Relaxed structures from a DFT study of interstitial H near the interface of SiO2 on Si0.5Ge0.5(001) strained to Si

They can include metastable forms and reference structures, such as a clean host or a free molecule. Learned potentials proposed many of the starting structures, and made any amorphous part.

A periodic cell (Ge44H7O69Si89, net moment 1 μB), relaxed in r2SCAN:
209
Lattice="10.8886 0 0 0 10.8886 0 0.5626 0.159 30.5215" pbc="T T T"
O 2.865 8.145 0.13
O 8.383 2.66 0.242
Si 4.408 4.147 0.638
Si 1.69 7.074 0.578
Si 3.931 9.31 0.622
Si 1.316 1.237 0.709
Si 7.502 7.341 0.736
Si 9.135 9.102 0.723
Si 7.283 1.543 0.761
Si 9.456 3.773 0.822
Si 2.798 5.385 1.86
Ge 0.135 8.226 1.943
Ge 5.623 8.216 1.925
Si 8.317 5.488 1.974
Si 2.806 10.864 1.997
Ge 5.727 2.795 2.05
Si 8.277 10.811 2.103
Ge 0.105 2.627 2.172
Ge 4.221 1.374 3.345
Ge 4.21 6.749 3.291
Si 1.538 4.07 3.386
Ge 9.716 6.78 3.408
Si 1.489 9.535 3.418
Ge 9.621 1.248 3.545
Si 7.034 4.151 3.463
Si 6.882 9.537 3.467
Si 2.878 8.155 4.724
Si 2.891 2.747 4.775
Si 8.325 2.746 4.841
Ge 0.173 5.382 4.834
Ge 5.56 5.417 4.816
Si 8.308 8.174 4.776
Ge 0.145 10.79 4.915
Ge 5.534 10.879 4.853
Ge 1.553 1.36 6.206
Ge 6.967 1.373 6.229
Si 9.67 4.046 6.238
Si 4.201 4.062 6.221
Ge 1.574 6.795 6.197
Ge 6.979 6.803 6.203
Si 4.16 9.486 6.195
Si 9.615 9.463 6.256
Ge 0.163 2.72 7.644
Ge 5.588 2.746 7.64
Si 2.873 5.398 7.624
Si 8.303 5.382 7.596
Ge 0.153 8.145 7.623
Ge 5.579 8.187 7.609
Si 2.843 10.825 7.6
Si 8.292 10.842 7.625
Ge 4.185 1.32 8.989
Ge 9.642 1.323 9.043
Si 1.552 4.053 9.033
Si 6.991 4.069 9.036
Ge 9.654 6.734 9.006
Ge 4.212 6.78 9.039
Si 1.521 9.5 9.023
Si 6.952 9.517 9.028
Si 2.889 2.704 10.414
Si 8.31 2.727 10.448
Ge 5.608 5.386 10.45
Ge 11.035 5.353 10.432
Si 8.303 8.135 10.365
Si 2.862 8.178 10.43
Ge 5.551 10.85 10.422
Ge 11.039 10.817 10.447
Ge 1.572 1.324 11.836
Ge 6.915 1.364 11.834
Si 4.224 4.022 11.828
Ge 1.546 6.746 11.819
Ge 7.012 6.784 11.843
Si 9.613 9.447 11.77
Si 4.176 9.533 11.844
Si 9.67 4.034 11.863
Si 8.236 10.769 13.113
Ge 11.078 2.695 13.244
Si 2.909 5.355 13.21
Ge 10.969 8.095 13.178
Ge 5.589 8.198 13.189
Ge 5.554 2.739 13.335
Si 8.343 5.385 13.264
Si 2.874 10.853 13.309
Ge 9.61 1.2 14.456
Si 1.468 9.407 14.541
Si 1.606 4.033 14.638
Ge 4.274 6.758 14.58
Si 6.959 9.502 14.614
Si 7.017 4.083 14.689
Ge 9.658 6.75 14.725
Ge 4.186 1.348 14.819
Si 10.929 10.69 15.838
Si 8.383 2.616 15.913
Si 2.806 8.072 15.906
Ge 11.133 5.354 16.062
Ge 5.809 5.614 16.094
Si 8.273 8.201 16.055
Ge 5.695 10.847 16.124
Si 3.026 2.951 16.223
O 1.02 0.9 16.554
Si 10.045 3.605 17.215
Si 4.037 9.537 17.19
Si 9.428 9.733 17.346
Si 7.333 1.158 17.404
Si 4.226 4.553 17.385
Si 1.82 6.539 17.387
H 3.05 10.608 17.549
Si 0.767 2.004 17.711
O 2.272 2.631 17.701
Ge 6.919 7.107 17.671
O 3.061 5.601 17.913
O 8.419 10.917 17.91
H 9.549 4.019 18.54
O 6.836 2.037 18.684
O 4.981 3.949 18.701
O 1.095 7.172 18.706
O 10.013 8.964 18.67
O 11.204 1.218 19.049
Si 6.303 3.373 19.426
O 9.55 6.434 19.427
Si 10.624 7.666 19.428
Si 4.297 9.031 19.405
O 7.483 4.5 19.502
Si 7.968 6.057 19.658
O 5.369 10.188 19.883
H 2.977 9.328 20.027
O 4.794 7.637 20.159
Si 10.938 1.261 20.638
O 5.867 2.958 20.915
O 11.013 8.148 20.924
O 9.348 1.223 21.007
O 0.708 2.628 21.17
O 7.763 6.412 21.242
O 0.704 10.792 21.248
O 3.289 3.084 21.536
Si 5.523 10.501 21.466
O 7.05 10.898 21.744
Si 4.621 7.672 21.786
O 4.561 0.833 21.869
Si 4.707 2.437 21.91
Si 10.929 9.453 21.883
O 1.579 5.015 21.959
Si 8.582 0.292 22.103
Si 1.793 3.394 22.083
O 3.084 7.294 22.12
O 9.359 9.761 22.17
O 5.028 9.174 22.273
O 5.57 6.623 22.549
Si 7.112 6.17 22.709
Si 2.337 6.093 22.902
O 7.166 4.618 23.195
O 0.798 9.159 23.267
O 5.196 2.817 23.398
O 8.647 1.033 23.531
O 1.546 2.837 23.579
O 3.476 5.249 23.682
O 7.815 7.07 23.856
O 1.338 6.707 24.005
Si 6.303 3.669 24.198
H 2.05 3.207 24.311
Si 0.714 8.115 24.491
O 10.083 7.84 24.893
Si 8.079 1.26 25.017
O 7.226 2.642 25.036
O 5.485 4.617 25.23
Si 3.968 5.175 25.208
Si 8.629 7.287 25.239
O 7.17 10.857 25.44
O 1.486 8.721 25.754
O 2.881 4.154 25.859
O 3.955 6.638 25.88
O 9.352 1.448 25.997
O 8.735 5.861 26.021
O 7.955 8.414 26.191
O 5.435 8.857 26.209
Si 6.873 9.594 26.425
H 2.886 10.705 26.452
O 0.796 2.689 26.639
Si 4.539 7.709 26.946
Si 2.195 9.518 26.965
Si 10.185 2.253 27.12
Si 2.07 3.559 27.123
O 9.392 3.635 27.451
Si 8.98 5.208 27.485
O 3.283 8.483 27.619
O 3.106 2.608 27.915
O 5.262 4.172 27.929
O 6.918 10.192 27.934
O 1.627 4.802 28.045
O 5.422 6.858 28.017
O 1.087 9.986 28.049
O 5.394 1.47 28.249
O 10.182 6.049 28.207
O 7.601 5.341 28.314
O 10.358 1.218 28.364
Si 4.575 2.83 28.545
Si 6.02 5.461 28.59
Si 6.16 0.249 29.003
Si 0.593 5.537 29.042
Si 11.015 10.793 29.068
O 9.904 9.769 29.672
O 1.417 6.721 29.771
H 7.762 7.267 29.828
O 5.095 10.229 29.82
O 7.248 0.929 29.976
O 4.463 3.119 30.134
O 10.937 4.452 30.101
H 2.462 2.299 30.245
O 5.761 5.394 30.198
O 0.943 0.349 30.385

A periodic cell (Ge44H7O69Si89, charge -1), relaxed in r2SCAN:
209
Lattice="10.8886 0 0 0 10.8886 0 0.5626 0.159 30.5215" pbc="T T T"
O 2.868 8.143 0.14
O 8.385 2.65 0.248
Si 4.402 4.125 0.641
Si 1.7 7.065 0.598
Si 3.935 9.308 0.634
Si 1.31 1.236 0.704
Si 9.141 9.087 0.745
Si 7.288 1.528 0.769
Si 7.498 7.338 0.755
Si 9.452 3.761 0.853
Si 2.804 5.377 1.875
Ge 5.621 8.219 1.946
Si 8.312 5.485 1.988
Ge 0.14 8.218 1.961
Si 2.805 10.872 1.995
Ge 5.726 2.786 2.052
Si 8.283 10.806 2.118
Ge 0.101 2.611 2.193
Ge 4.203 6.756 3.311
Ge 4.211 1.384 3.354
Si 1.529 4.074 3.4
Ge 9.706 6.786 3.426
Si 1.485 9.549 3.425
Si 7.021 4.155 3.471
Si 6.876 9.548 3.486
Ge 9.611 1.25 3.573
Si 2.87 8.174 4.739
Si 2.888 2.761 4.791
Ge 0.167 5.395 4.849
Ge 5.557 5.429 4.833
Si 8.302 8.188 4.796
Si 8.316 2.762 4.859
Ge 0.147 10.801 4.934
Ge 5.528 10.901 4.864
Ge 1.544 1.387 6.225
Ge 6.953 1.398 6.25
Si 4.191 4.082 6.238
Ge 1.562 6.819 6.213
Ge 6.967 6.826 6.224
Si 4.147 9.519 6.207
Si 9.659 4.07 6.256
Si 9.608 9.482 6.273
Si 2.865 5.427 7.635
Si 8.296 5.411 7.62
Ge 0.146 8.173 7.646
Ge 5.563 8.226 7.617
Si 2.839 10.863 7.623
Si 8.287 10.87 7.636
Ge 0.154 2.751 7.663
Ge 5.581 2.779 7.664
Ge 4.171 1.368 9.021
Ge 4.199 6.819 9.047
Ge 9.641 6.771 9.034
Si 1.511 9.54 9.042
Si 6.936 9.558 9.036
Ge 9.623 1.362 9.062
Si 1.541 4.092 9.051
Si 6.982 4.106 9.066
Si 2.892 2.779 10.447
Si 2.848 8.213 10.444
Si 8.279 8.182 10.381
Ge 5.557 10.905 10.439
Si 8.289 2.754 10.483
Ge 5.597 5.441 10.463
Ge 11.026 5.39 10.457
Ge 11.029 10.865 10.464
Ge 1.571 1.377 11.844
Ge 1.517 6.804 11.847
Si 9.573 9.513 11.779
Si 4.164 9.582 11.83
Ge 6.86 1.448 11.891
Si 4.236 4.1 11.866
Si 9.653 4.073 11.886
Ge 7 6.828 11.872
Si 8.208 10.844 13.131
Si 2.918 5.453 13.235
Ge 10.898 8.141 13.18
Ge 5.58 8.269 13.199
Ge 11.08 2.746 13.263
Si 8.312 5.405 13.294
Si 2.845 10.866 13.294
Ge 5.419 2.727 13.43
Ge 9.582 1.272 14.479
Si 1.414 9.442 14.514
Si 1.634 4.091 14.636
Ge 4.252 6.894 14.641
Si 6.965 9.551 14.642
Si 6.962 4.125 14.701
Ge 9.63 6.779 14.756
Ge 4.015 1.192 15.057
Si 10.913 10.748 15.827
Si 8.373 2.708 15.943
Si 2.791 8.25 15.958
Ge 0.3 5.437 16.054
Ge 5.814 5.709 16.096
Si 8.275 8.257 16.085
Ge 5.8 10.859 16.226
Si 3.01 3.011 16.253
O 0.963 0.983 16.56
Si 3.576 10.285 16.769
Si 10.059 3.707 17.212
Si 7.404 1.207 17.443
Si 4.238 4.623 17.361
Si 1.872 6.632 17.397
Si 9.461 9.779 17.367
Si 0.737 2.082 17.72
O 2.235 2.72 17.728
Ge 6.918 7.198 17.75
O 3.104 5.684 17.935
O 8.505 0.099 17.977
H 3.178 10.603 18.173
H 3.923 8.427 18.408
H 9.596 4.138 18.541
O 5.023 3.989 18.648
O 6.849 2.038 18.741
O 1.114 7.188 18.732
O 10.035 8.98 18.689
Si 5.262 8.358 19.007
O 11.21 1.258 19.052
Si 6.336 3.428 19.393
Si 10.65 7.686 19.448
O 7.544 4.514 19.458
O 9.577 6.461 19.512
Si 7.989 6.075 19.674
O 5.637 9.832 19.656
O 5.111 7.336 20.296
Si 10.937 1.288 20.632
O 5.868 3.115 20.898
O 11.076 8.17 20.939
O 9.348 1.246 20.993
O 0.693 2.655 21.179
Si 5.576 10.419 21.168
O 4.616 0.815 21.338
O 7.723 6.35 21.277
O 0.702 10.824 21.262
O 3.283 3.026 21.558
O 7.047 10.893 21.611
Si 4.733 2.374 21.763
Si 4.722 7.653 21.831
O 1.619 5.026 21.912
Si 10.926 9.476 21.875
Si 8.561 0.277 22.033
Si 1.796 3.402 22.077
O 3.164 7.283 22.071
O 4.995 9.229 22.116
O 9.339 9.746 22.093
Si 2.377 6.105 22.848
Si 7.138 6.132 22.769
O 5.645 6.759 22.808
O 7.082 4.564 23.209
O 5.254 2.559 23.292
O 0.735 9.204 23.297
O 8.606 0.964 23.49
O 1.505 2.89 23.581
O 3.485 5.234 23.647
O 1.384 6.75 23.941
O 8.002 6.959 23.862
Si 6.251 3.518 24.139
H 1.985 3.273 24.323
Si 0.76 8.132 24.496
Si 8.086 1.197 24.989
O 7.213 2.559 25.015
O 10.181 7.802 25.036
O 5.382 4.392 25.191
Si 3.946 5.114 25.179
Si 8.713 7.224 25.285
O 7.209 10.785 25.445
O 1.608 8.755 25.703
O 2.789 4.174 25.831
O 9.374 1.423 25.947
O 4.032 6.564 25.871
O 8.777 5.797 26.063
O 7.973 8.343 26.202
O 5.457 8.812 26.211
Si 6.902 9.534 26.437
H 2.974 10.687 26.576
O 0.803 2.646 26.655
Si 4.578 7.649 26.941
Si 2.253 9.48 26.992
Si 10.189 2.195 27.107
Si 2.07 3.529 27.126
O 9.4 3.568 27.48
Si 9.011 5.147 27.525
O 3.31 8.397 27.62
O 3.155 2.586 27.857
O 5.308 4.147 27.926
O 6.934 10.149 27.941
O 5.477 6.823 28.016
O 1.653 4.743 28.095
O 1.1 9.904 28.051
O 5.425 1.445 28.25
O 10.216 5.994 28.23
O 10.353 1.132 28.324
O 7.64 5.297 28.361
Si 4.606 2.808 28.532
Si 6.056 5.429 28.609
Si 6.182 0.219 29.008
Si 0.622 5.499 29.079
Si 11.032 10.736 29.06
O 9.922 9.729 29.684
O 1.44 6.7 29.784
H 7.753 7.276 29.844
O 5.104 10.211 29.821
O 7.269 0.901 29.98
O 4.459 3.109 30.116
O 10.957 4.431 30.143
H 2.441 2.318 30.246
O 5.764 5.375 30.207
O 0.969 0.34 30.352

A periodic cell (Ge44H7O69Si89, net moment 1 μB), relaxed in r2SCAN:
209
Lattice="10.8886 0 0 0 10.8886 0 0.5626 0.159 30.5215" pbc="T T T"
O 2.864 8.147 0.145
O 8.38 2.655 0.253
Si 4.399 4.126 0.638
Si 1.697 7.067 0.595
Si 3.933 9.311 0.632
Si 1.307 1.237 0.704
Si 9.138 9.088 0.744
Si 7.286 1.529 0.767
Si 7.495 7.339 0.755
Si 9.449 3.764 0.852
Si 2.801 5.379 1.873
Ge 5.618 8.22 1.945
Si 8.309 5.487 1.99
Ge 0.137 8.218 1.96
Si 2.802 10.873 1.997
Ge 5.722 2.785 2.053
Si 8.28 10.808 2.117
Ge 0.098 2.614 2.192
Ge 4.2 6.757 3.307
Ge 4.208 1.384 3.356
Si 1.527 4.076 3.397
Ge 9.704 6.787 3.426
Si 1.481 9.549 3.424
Si 7.017 4.156 3.471
Si 6.873 9.548 3.483
Ge 9.609 1.252 3.57
Si 2.867 8.174 4.736
Si 2.884 2.763 4.789
Ge 0.164 5.395 4.848
Ge 5.552 5.431 4.83
Si 8.3 8.19 4.793
Si 8.313 2.763 4.856
Ge 0.141 10.801 4.932
Ge 5.524 10.898 4.865
Ge 1.54 1.385 6.222
Ge 6.951 1.398 6.246
Si 4.187 4.086 6.236
Ge 1.558 6.82 6.211
Ge 6.964 6.827 6.22
Si 4.142 9.516 6.209
Si 9.655 4.071 6.255
Si 9.603 9.484 6.273
Si 2.861 5.429 7.636
Si 8.292 5.414 7.616
Ge 0.141 8.173 7.642
Ge 5.562 8.223 7.619
Si 2.831 10.86 7.623
Si 8.281 10.872 7.639
Ge 0.152 2.75 7.659
Ge 5.576 2.779 7.658
Ge 4.166 1.369 9.013
Si 1.536 4.092 9.048
Ge 4.193 6.822 9.049
Ge 9.636 6.774 9.03
Si 1.501 9.539 9.042
Si 6.929 9.559 9.037
Ge 9.624 1.361 9.059
Si 6.976 4.107 9.057
Si 2.877 2.765 10.442
Si 2.843 8.219 10.445
Si 8.275 8.183 10.378
Ge 5.542 10.905 10.439
Si 8.297 2.768 10.469
Ge 5.595 5.44 10.461
Ge 11.022 5.392 10.45
Ge 11.019 10.86 10.469
Ge 1.517 6.801 11.84
Si 9.564 9.508 11.786
Si 4.156 9.588 11.843
Ge 1.556 1.375 11.851
Ge 6.889 1.431 11.866
Si 4.208 4.106 11.854
Si 9.653 4.081 11.884
Ge 6.995 6.832 11.867
Si 2.898 5.445 13.246
Ge 10.909 8.142 13.174
Ge 5.571 8.265 13.195
Si 8.204 10.835 13.153
Ge 11.064 2.745 13.264
Si 8.328 5.431 13.288
Si 2.854 10.895 13.316
Ge 5.529 2.817 13.361
Ge 9.582 1.272 14.494
Si 1.41 9.458 14.513
Si 1.6 4.092 14.645
Ge 4.251 6.884 14.632
Si 6.999 4.164 14.734
Si 6.926 9.55 14.651
Ge 4.164 1.382 14.847
Ge 9.631 6.801 14.758
Si 10.912 10.745 15.845
Si 2.747 8.206 15.934
Si 8.377 2.699 15.965
Ge 11.147 5.421 16.075
Ge 5.805 5.728 16.116
Si 8.264 8.265 16.086
Si 3.025 3.01 16.22
Ge 5.709 10.925 16.177
O 1.031 0.938 16.552
Si 3.656 10.081 16.914
Si 10.08 3.661 17.242
Si 7.358 1.21 17.449
Si 4.231 4.62 17.363
Si 1.836 6.61 17.403
Si 9.444 9.778 17.377
Si 0.789 2.039 17.715
O 2.291 2.673 17.706
Ge 6.945 7.192 17.766
O 3.08 5.669 17.92
O 8.435 10.961 17.953
H 3.119 10.583 18.205
H 4.003 8.472 18.341
O 5.015 3.989 18.647
H 9.639 4.066 18.588
O 6.818 2.033 18.749
O 1.108 7.21 18.729
O 10.007 8.978 18.697
O 11.235 1.226 19.042
Si 5.313 8.36 19.027
Si 6.326 3.432 19.403
O 7.548 4.504 19.434
O 9.587 6.449 19.513
Si 10.643 7.691 19.461
Si 8.004 6.057 19.684
O 5.662 9.84 19.657
O 5.087 7.344 20.293
Si 10.956 1.281 20.629
O 5.865 3.136 20.908
O 11.074 8.177 20.943
O 9.365 1.241 20.982
O 0.71 2.659 21.146
Si 5.593 10.429 21.177
O 4.633 0.825 21.327
O 7.719 6.333 21.274
O 0.721 10.822 21.267
O 3.287 3.026 21.562
O 7.066 10.897 21.61
Si 4.737 2.38 21.775
Si 4.714 7.66 21.84
O 1.624 5.031 21.905
Si 10.939 9.48 21.892
Si 8.578 0.288 22.041
Si 1.797 3.406 22.071
O 3.159 7.29 22.079
O 5.002 9.235 22.11
O 9.354 9.757 22.109
Si 7.136 6.126 22.777
O 5.645 6.76 22.799
Si 2.377 6.105 22.855
O 7.078 4.561 23.214
O 5.26 2.554 23.3
O 0.755 9.2 23.304
O 8.613 0.986 23.489
O 1.486 2.888 23.567
O 3.487 5.235 23.647
O 1.381 6.744 23.947
O 8 6.959 23.86
Si 6.252 3.516 24.152
H 1.954 3.264 24.319
Si 0.762 8.127 24.506
Si 8.089 1.198 24.995
O 7.214 2.56 25.027
O 10.176 7.805 25.027
O 5.378 4.392 25.196
Si 3.942 5.114 25.184
Si 8.712 7.224 25.286
O 7.215 10.781 25.435
O 1.604 8.743 25.718
O 2.783 4.174 25.829
O 4.029 6.564 25.873
O 9.375 1.418 25.954
O 8.776 5.796 26.061
O 7.972 8.341 26.202
O 5.457 8.811 26.207
Si 6.902 9.534 26.433
H 2.969 10.686 26.573
O 0.801 2.645 26.655
Si 4.578 7.65 26.943
Si 2.254 9.479 26.999
Si 10.189 2.195 27.112
Si 2.067 3.529 27.126
O 9.398 3.568 27.482
Si 9.009 5.146 27.524
O 3.315 8.401 27.627
O 3.152 2.586 27.858
O 5.305 4.149 27.93
O 6.932 10.153 27.936
O 5.477 6.825 28.019
O 1.653 4.742 28.098
O 1.105 9.906 28.062
O 10.214 5.995 28.229
O 10.355 1.136 28.333
O 5.423 1.447 28.252
O 7.64 5.299 28.363
Si 4.603 2.809 28.532
Si 6.055 5.43 28.609
Si 6.181 0.221 29.004
Si 0.62 5.502 29.077
Si 11.032 10.737 29.064
O 9.92 9.729 29.688
O 1.437 6.703 29.785
H 7.751 7.273 29.846
O 5.105 10.213 29.823
O 7.267 0.899 29.981
O 4.455 3.108 30.119
O 10.955 4.439 30.148
H 2.436 2.317 30.243
O 5.765 5.375 30.21
O 0.961 0.336 30.366

A periodic cell (Ge44H7O69Si89, charge +1), relaxed in r2SCAN:
209
Lattice="10.8886 0 0 0 10.8886 0 0.5626 0.159 30.5215" pbc="T T T"
O 2.856 8.157 0.137
O 8.369 2.665 0.253
Si 4.387 4.14 0.629
Si 1.685 7.082 0.59
Si 3.929 9.317 0.628
Si 1.312 1.233 0.709
Si 9.127 9.096 0.748
Si 7.276 1.538 0.764
Si 9.437 3.781 0.84
Si 7.489 7.344 0.76
Si 2.791 5.39 1.868
Ge 5.611 8.225 1.944
Ge 5.709 2.792 2.047
Si 8.3 5.491 1.997
Ge 0.128 8.226 1.964
Si 2.804 10.874 2.006
Si 8.27 10.816 2.118
Ge 0.099 2.631 2.173
Ge 4.194 6.761 3.306
Ge 4.208 1.384 3.361
Si 1.523 4.08 3.395
Ge 9.701 6.787 3.429
Si 1.478 9.549 3.429
Si 7.008 4.155 3.471
Si 6.868 9.549 3.485
Ge 9.611 1.262 3.556
Si 2.864 8.171 4.741
Si 2.877 2.762 4.788
Ge 5.543 5.429 4.83
Si 8.295 8.188 4.793
Si 8.31 2.76 4.853
Ge 0.159 5.391 4.85
Ge 0.132 10.805 4.929
Ge 5.52 10.893 4.871
Ge 1.536 1.379 6.222
Ge 6.951 1.39 6.245
Si 4.181 4.081 6.237
Ge 1.556 6.813 6.212
Ge 6.962 6.82 6.22
Si 4.141 9.507 6.218
Si 9.651 4.063 6.256
Si 9.597 9.482 6.272
Si 2.854 5.419 7.641
Si 8.286 5.404 7.618
Ge 5.564 8.209 7.63
Ge 11.024 8.166 7.639
Si 2.825 10.85 7.626
Si 8.272 10.861 7.644
Ge 0.147 2.739 7.663
Ge 5.572 2.77 7.654
Ge 4.165 1.357 9.012
Ge 9.635 6.764 9.029
Si 1.494 9.525 9.045
Ge 9.619 1.346 9.06
Si 1.532 4.078 9.054
Si 6.97 4.092 9.057
Ge 4.19 6.807 9.056
Si 6.93 9.543 9.055
Si 2.872 2.743 10.446
Si 2.838 8.206 10.447
Si 8.285 8.166 10.394
Ge 5.528 10.887 10.447
Si 8.292 2.752 10.467
Ge 5.587 5.415 10.467
Ge 11.016 5.379 10.452
Ge 11.005 10.84 10.473
Ge 1.54 1.356 11.849
Ge 1.527 6.775 11.84
Si 9.582 9.477 11.816
Ge 6.9 1.395 11.865
Si 4.207 4.072 11.866
Si 9.648 4.062 11.882
Ge 6.991 6.808 11.864
Si 4.14 9.573 11.86
Ge 10.946 8.11 13.204
Ge 5.568 8.245 13.186
Si 8.206 10.805 13.171
Ge 11.058 2.729 13.265
Si 2.892 5.41 13.255
Si 8.323 5.407 13.285
Si 2.822 10.883 13.328
Ge 5.547 2.784 13.362
Ge 9.59 1.247 14.502
Ge 4.248 6.862 14.614
Si 1.41 9.443 14.576
Si 1.576 4.076 14.661
Si 7.006 4.126 14.737
Si 6.893 9.537 14.659
Ge 4.132 1.405 14.806
Ge 9.634 6.769 14.75
Si 10.884 10.724 15.894
Si 8.386 2.662 15.976
Si 2.782 8.173 15.971
Ge 11.118 5.389 16.1
Ge 5.786 5.685 16.091
Si 8.262 8.236 16.057
Ge 5.593 10.905 16.145
Si 3.008 2.996 16.226
O 1.075 0.856 16.588
Si 10.092 3.603 17.263
Si 7.278 1.181 17.394
Si 4.213 4.606 17.364
Si 1.817 6.589 17.4
Si 3.97 9.62 17.354
Si 9.379 9.744 17.405
Si 0.807 1.984 17.722
O 2.303 2.629 17.723
Ge 6.988 7.106 17.737
O 3.062 5.652 17.929
O 8.235 10.832 18.011
H 3.1 10.523 18.159
O 5.012 3.994 18.649
H 9.677 3.974 18.627
O 6.76 1.985 18.729
O 1.102 7.245 18.711
O 9.931 8.954 18.739
Si 5.331 8.421 18.768
O 11.207 1.177 19.041
H 6.889 10.211 19.284
Si 6.32 3.408 19.381
O 7.569 4.45 19.404
O 9.613 6.396 19.482
Si 10.632 7.671 19.463
Si 8.037 5.997 19.661
O 6.099 9.813 19.726
O 4.785 7.551 20.03
Si 10.961 1.231 20.633
O 5.877 3.132 20.894
O 9.371 1.183 21.014
O 11.053 8.136 20.953
O 0.713 2.608 21.144
O 4.704 0.809 21.243
O 7.75 6.302 21.241
Si 5.686 10.444 21.293
O 0.739 10.774 21.259
O 3.284 2.97 21.517
Si 4.577 7.657 21.64
Si 4.745 2.37 21.746
O 7.106 10.893 21.828
O 1.617 4.975 21.891
Si 10.976 9.437 21.913
O 3.055 7.275 21.986
O 4.954 9.209 21.992
Si 1.803 3.357 22.063
Si 8.662 0.274 22.159
O 9.397 9.726 22.182
O 5.548 6.693 22.468
Si 7.037 6.102 22.694
Si 2.347 6.075 22.827
O 6.988 4.546 23.152
O 5.247 2.499 23.276
O 0.836 9.159 23.304
O 8.75 0.999 23.578
O 1.529 2.828 23.558
O 3.5 5.253 23.608
O 1.36 6.688 23.935
O 7.726 6.964 23.872
Si 6.216 3.494 24.13
H 1.946 3.244 24.321
Si 0.685 8.054 24.477
O 10.033 7.744 24.747
Si 8.102 1.213 25.042
O 7.218 2.568 24.986
O 5.332 4.351 25.174
Si 3.918 5.121 25.16
Si 8.601 7.215 25.218
O 7.198 10.797 25.417
O 2.733 4.213 25.8
O 4.047 6.577 25.828
O 1.371 8.592 25.814
O 8.739 5.809 26.021
O 9.333 1.427 26.057
O 7.972 8.367 26.174
O 5.45 8.824 26.196
Si 6.891 9.551 26.426
H 2.818 10.595 26.358
O 0.776 2.677 26.666
Si 4.558 7.665 26.921
Si 2.153 9.433 26.957
Si 2.05 3.562 27.119
Si 10.178 2.233 27.172
O 9.38 3.612 27.499
Si 8.993 5.192 27.503
O 3.273 8.409 27.569
O 3.155 2.622 27.821
O 5.317 4.164 27.919
O 6.923 10.173 27.924
O 5.434 6.844 28.015
O 1.648 4.771 28.099
O 1.101 9.951 28.072
O 5.409 1.46 28.249
O 10.214 6.041 28.18
O 7.628 5.366 28.343
O 10.375 1.192 28.401
Si 4.597 2.831 28.518
Si 6.042 5.458 28.604
Si 6.17 0.235 29.001
Si 0.6 5.537 29.059
Si 11.027 10.757 29.095
O 9.907 9.741 29.69
O 1.417 6.731 29.779
O 5.101 10.218 29.818
H 7.748 7.278 29.851
O 7.26 0.912 29.974
O 4.433 3.134 30.102
O 10.909 4.478 30.121
H 2.435 2.278 30.212
O 5.76 5.389 30.205
O 0.954 0.309 30.414
